DFT results

## HgZnTe<sub>2</sub> in No. 156, Bi<sub>Hg</sub> (site 1 of 3), x_Bi = 16.7%
PBE results
calculated energy of the lowest unoccupied state relative to the highest occupied state: 0.000 eV